Computed values

compound & symmetry & functional & result & expt. \\
\hline
pakhomovskyite (Co₃(PO₄)₂·8H₂O) & - & r²SCAN+U+rVV10 shifted to the HSE06 gap & index of refraction at 589 nm along a principal axis tilted 18° from a 1.63; refractive index along the b axis at 589 nm 1.63; n(589 nm) at 33° from c 1.66 & refractive index 1.6 (at 589 nm, middle principal value) \\
C₁₄H₁₃BrF₄N₂O & P-1, triclinic & r²SCAN+rVV10 shifted to the HSE06 gap & refractive index n for 589 nm light polarised nearly normal to the b–c plane 1.67; index of refraction at 7° to the b-axis for a wavelength of 589 nm 1.73; principal refractive index at 589 nm (axis nearly normal to the ab plane) 1.87 & - \\